Simulation summary

r2SCAN ΔSCF on r2SCAN+rVV10 geometries run on amorphous HfO2 bearing 6.7 fluorine atoms per square nanometer, surface Hf atom (bonded to 3 O and 3 F, and to P of the adsorbate; 2.7 Å below the adsorbate-free surface's top heavy atom) beside intact adsorbed PH3, surface concentration Γ = 0.84 nm⁻² (remark: its lab check passed, but had no case like this; one small patch, and a learned potential made the glass; the surface is metastable, as it has a lower form; its calibration, in a metal, may not carry over; a bond of the surface opens; less sure for a transition metal in a compound) finished: Hf 4f7/2 core-level binding energy (CLBE, from the surface's pre-adsorption vacuum level, aligned to one measured peak) = 22.47 eV